First-principles data

HSE06 run on orthorhombic ZnSiP2 (space group Pna21), +1.5% strain along the [100] axis, no transverse cell relaxation finished: calculated energy gap = 2.3 eV [measured: unstrained ZnSiP2 (chalcopyrite, I-42d): band gap = 2.1 eV]
r²SCAN run on rhombohedral Mg2GaBiO6 (space group R3) finished: enthalpy of formation = -2.1 eV/atom
r²SCAN run on tetragonal Sr4Ti3O10 (space group I4/mmm) finished: cell volume per atom = 13 Å³ per atom
r²SCAN run on trigonal Ba3Ta2CrO9 (space group P-3m1), under uniaxial strain of +2% in the [0001] direction finished: average transverse strain = -0.490 %